According to DFT (PBEsol), rock salt GaN with Zn on 4.17% of the cation sites and Nb on 2.08% of the cation sites (stress-free, one quasi-random Ga45Zn2NbN48 cell) (remark: not checked against measurements) has an a-axis lattice constant of 4.232 Å.